{"formula": "Q³ α-cristobalite SiO₂(101) surface (4.9 SiOH nm⁻²)", "case": "band of the Si-O stretch of OH bonded to Si (mixed with the bend of OH bonded to Si; motion of the slab's own bonds; the higher in wavenumber of 2 such; 4 modes per cell) at the reacting site after the step O-H* + Si(nPr)(OMe)3 → O-Si(nPr)(OMe)2* + MeOH, in-plane cell area of 1.6 nm²", "xc": "DFT-PBEsol", "remark": "such values missed their lab check in r2SCAN+rVV10; the product may have lower forms", "harmonic wavenumber (intensity-weighted mean) [cm-1]": 956}